- SrPdPt3Ag (R3m): HSE06 energy of formation -0.52 eV per atom
- Mg2TaO3 (C2/m): r2SCAN density of states within about 0.4 eV of the Fermi level 0.296 states/eV per atom, highest zone-centre vibration of the computed cell 560.0 cm⁻¹
- ZrNi2Si2 (I4/mmm), on the lattice of TaNi2Si2: PBEsol density of states within about 0.2 eV of the Fermi level 0.720 states/eV per atom
- AuAlS2 (I-42d): HSE06 lowest optical phonon at the zone centre (negative if imaginary) -35.68 cm⁻¹
- Cd7S5SeTe (R3m): PBEsol energy of formation -0.49 eV per atom
- Sc3GaN4 (I4/mmm): PBEsol (remark: without LO-TO splitting) top optical phonon 557 cm⁻¹
- TaSbV2O10 (Amm2): r2SCAN hole mass (harmonic mean over directions) 1.778 m_e
- RhInO4 (P2_1/c): HSE06 (remark: doubtful) calculated smallest direct gap 0.579 eV
- RhCu2In (I-4m2): r2SCAN resistivity at 300 K 7.5 μΩ cm
- MgHg2Te3 (Imm2), at 6 GPa: LDA (VWN) calculated band gap 0.37 eV
- TiTaWCu (F-43m): PBEsol elastic Debye temperature 303.9 K
- HfPb2GeO8 (Cmm2): SevenNet-l3i5 (machine-learned potential) (remark: without LO-TO splitting) top optical phonon 702 cm⁻¹
- CdBiSbF8 (Cm): TM (remark: doubtful) hole mass (harmonic mean over directions) 2.231 m_e
- La3Zn2Ga (P4/mmm): BLYP volume 28.4 Å³ per atom
- Sc3Pd2Al3Si (P-62m): PET-OMAD-S (machine-learned potential) lowest optical phonon at the zone centre (negative if imaginary) 111.2 cm⁻¹
- BaVNiP2 (I-4m2): SevenNet-0 (machine-learned potential) bulk modulus 85 GPa
- ZrTiAu (I4mm), on the lattice of ZrTiPd: LDA mean Fermi velocity 3.091 10⁵ m/s
- TaAlF6 (Fm-3m): r2SCAN+SOC (remark: doubtful) mean electron mass 4.00 electron masses
- Mo2RhNi (Pmmm): PET-OMAD-S (machine-learned potential) shear modulus (Hill average) 110.7 GPa, Young's modulus (Hill average) 289.5 GPa, Poisson's ratio (Hill average) 0.307, longitudinal speed of sound in a polycrystal 6.062 km/s, transverse speed of sound in a polycrystal 3.196 km/s, elastic Debye temperature 446.4 K
- PtCu2Al (P4/mmm): LDA elastic Debye temperature 355.2 K
- NiIn2 (P4/mmm): r2SCAN density of states within about 0.2 eV of the Fermi level 0.486 states/eV per atom, mean Fermi velocity 7.553 10⁵ m/s, Drude plasma energy (mean over directions) 6.662 eV, Drude plasma energy (in the basal plane) 6.635 eV, Drude plasma energy (along c) 6.715 eV, resistivity times mean free path, ρλ (mean over directions) 9.687 10⁻¹⁶ Ω m²
- ZrTiSe6 (Pm): HSE06+D3(BJ) calculated band gap 0.33 eV
- Hf3S2Se2Te2 (P3m1): rVV10 bulk modulus 33 GPa
- B2ClBr5 (Pm), at 2 GPa: rVV10 lowest optical phonon at the zone centre (negative if imaginary) 45.15 cm⁻¹
- Pb3ZnSe3Te (R3m): LDA (remark: doubtful: it includes the strain energy of another functional's geometry) energy of formation -0.37 eV per atom
- AlGa3GeAs2Se (Cm): HSE06 highest zone-centre vibration of the computed cell 375.9 cm⁻¹, energy of mixing from Ga4GeAs2Se and Al4GeAs2Se in the I-42m structure 0.287 meV/atom
- Cu3Te2 (P-3m1): PET-OMAD-S (machine-learned potential) shear modulus (Hill average) 21.78 GPa, Young's modulus (Hill average) 59.57 GPa, elastic constant C11 94.54 GPa, elastic constant C12 61.33 GPa, elastic constant C13 60.87 GPa, elastic constant C33 126.5 GPa
- LaAuZn2 (R3m): rSCAN density of states within about 0.2 eV of the Fermi level 0.868 states/eV per atom, mean Fermi velocity 3.821 10⁵ m/s
- SrAg2O2 (I4_1/amd): PBEsol bulk modulus 76 GPa
- Co2CuAl (I4/mmm): WC (remark: doubtful: it includes the strain energy of another functional's geometry) energy of formation -0.13 eV per atom
- AgAuAl2Se4 (I-4), on the lattice of AgAuGa2Se4: HISS calculated smallest direct gap 2.165 eV
- LaLuS2 (R-3m): WC+SOC density of states within about 0.2 eV of the Fermi level 0.463 states/eV per atom, mean Fermi velocity 6.045 10⁵ m/s